## interstitial C near the SiO₂/4H-SiC interfaces on both polar faces, 6.1 Å into the 4H-SiC from interface 2, the C face, (000-1), of 4H-SiC against SiO2, bonded to 1 C + 2 Si at charge +2, bonded to 4 Si at charge -2
HSE06 hybrid DFT results
remark: one site in one model; a lower state of another sort isn't counted; this method missed its lab check
position of the +2/+1 charge transition level relative to the valence-band maximum of 4H-SiC: 0.81 eV
thermodynamic charge-transition level ε(+2/+1) below the conduction-band minimum of 4H-SiC: 2.32 eV
(+2/+1) charge transition level above the VBM of amorphous SiO₂: 3.26 eV
(+2/+1) charge transition level below the CBM of amorphous SiO₂: 4.21 eV

## interstitial H near the interface of Al2O3 on 4H-SiC(0001), 4.9 Å into the amorphous Al2O3 from interface 1, the Si face, (0001), of 4H-SiC against Al2O3, bonded to 1 O at charge +1, bonded to 2 Al at charge -1
TASK results
remark: one site in one model; its depth differs with its charge; the same calculation in HSE06 missed its lab check
position of the +1/-1 charge transition level relative to the valence-band maximum of 4H-SiC: 1.81 eV